First-principles data

At the r2SCAN meta-GGA level, Rb₄Cd₂PbSn (Amm2, orthorhombic) shows a number of electrons in occupied 6p states per Pb atom of 3.9, an occupied Pb 6p band center relative to the valence band maximum of -1.00 eV, a number of electrons in occupied 5s states per Sn atom of 1.7, an occupied Sn 5s band center relative to the valence band maximum of -6.35 eV, a number of electrons in occupied 5p states per Sn atom of 3.9 and an occupied Sn 5p band center relative to the valence band maximum of -1.04 eV. According to r2SCAN meta-GGA, Na₂Sb(SO₄)F₃ (Cmce, orthorhombic) has a number of electrons in occupied 5s states per Sb atom of 1.7, an occupied Sb 5s band center relative to the valence band maximum of -5.38 eV, a number of electrons in occupied 5p states per Sb atom of 1.2, an occupied Sb 5p band center relative to the valence band maximum of -3.96 eV, a number of electrons in occupied 3p states per S atom of 1.2 and an occupied S 3p band center relative to the valence band maximum of -6.13 eV. At the r2SCAN meta-GGA level, WPd6Cu (P4/mmm) shows a number of electrons in occupied 5d states per W atom of 4.6, an occupied W 5d band center relative to the Fermi level of -3.56 eV, a number of electrons in occupied 4d states per Pd atom of 9.3, an occupied Pd 4d band center relative to the Fermi level of -3.12 eV, a number of electrons in occupied 3d states per Cu atom of 9.8 and an occupied Cu 3d band center relative to the Fermi level of -1.88 eV. At the r2SCAN meta-GGA level, VRh₆Zn (P4/mmm, tetragonal) shows a number of electrons in occupied 3d states per V atom of 3.7, an occupied V 3d band center relative to the Fermi level of -2.40 eV, a number of electrons in occupied 4d states per Rh atom of 8.3, an occupied Rh 4d band center relative to the Fermi level of -2.87 eV, a number of electrons in occupied 3d states per Zn atom of 10 and an occupied Zn 3d band center relative to the Fermi level of -7.06 eV. According to r2SCAN meta-GGA, Y4CuZn2Al (R-3m) has a number of electrons in occupied 3p states per Al atom of 2.6 and an occupied Al 3p band center relative to the Fermi level of -1.89 eV. According to r2SCAN meta-GGA, Mo₂IrB₂ (Pnnm, orthorhombic) has a number of electrons in occupied 4d states per Mo atom of 5.1, an occupied Mo 4d band center relative to the Fermi level of -3.60 eV, a number of electrons in occupied 5d states per Ir atom of 7.8, an occupied Ir 5d band center relative to the Fermi level of -3.98 eV, a number of electrons in occupied 2p states per B atom of 2.5 and an occupied B 2p band center relative to the Fermi level of -5.36 eV. According to r²SCAN+U, Ra₂CrPaO₆ (Fm3̄m, cubic) has a number of electrons in occupied 3d states per Cr atom of 4.1, an occupied Cr 3d band center relative to the valence band maximum of -1.97 eV, a number of electrons in occupied 6d states per Pa atom of 1.8, an occupied Pa 6d band center relative to the valence band maximum of -3.61 eV, a number of electrons in occupied 5f states per Pa atom of 1.6 and an occupied Pa 5f band center relative to the valence band maximum of -2.33 eV. According to r2SCAN meta-GGA, Li4Ba3P4 (Immm) has a number of electrons in occupied 5p states per Ba atom of 6.0, an occupied Ba 5p band center relative to the valence band maximum of -13.18 eV, a number of electrons in occupied 3p states per P atom of 4.7 and an occupied P 3p band center relative to the valence band maximum of -1.73 eV. At the r²SCAN+U level, K₂TlUCl₆ (C2/m, monoclinic) shows a number of electrons in occupied 5f states per U atom of 3.2, an occupied U 5f band center relative to the valence band maximum of -0.18 eV, a number of electrons in occupied 3p states per Cl atom of 5.5 and an occupied Cl 3p band center relative to the valence band maximum of -4.14 eV. According to r2SCAN meta-GGA, Zr5In3 (Fmmm) has a number of electrons in occupied 4d states per Zr atom of 3.1, an occupied Zr 4d band center relative to the Fermi level of -1.32 eV, a number of electrons in occupied 5s states per In atom of 1.1, an occupied In 5s band center relative to the Fermi level of -5.95 eV, a number of electrons in occupied 5p states per In atom of 2.3 and an occupied In 5p band center relative to the Fermi level of -2.29 eV. According to r2SCAN meta-GGA, Pd4AuBi2 (C2/m) has a number of electrons in occupied 4d states per Pd atom of 9.4, an occupied Pd 4d band center relative to the Fermi level of -2.68 eV, a number of electrons in occupied 5d states per Au atom of 9.7, an occupied Au 5d band center relative to the Fermi level of -4.37 eV, a number of electrons in occupied 6s states per Bi atom of 1.8 and an occupied Bi 6s band center relative to the Fermi level of -11.07 eV. According to r2SCAN meta-GGA, YbGa₂Ge₃ (Cmc2₁, orthorhombic) has a number of electrons in occupied 4p states per Ga atom of 2.0, an occupied Ga 4p band center relative to the Fermi level of -4.17 eV, a number of electrons in occupied 4s states per Ge atom of 1.2, an occupied Ge 4s band center relative to the Fermi level of -9.20 eV, a number of electrons in occupied 4p states per Ge atom of 2.8 and an occupied Ge 4p band center relative to the Fermi level of -3.53 eV.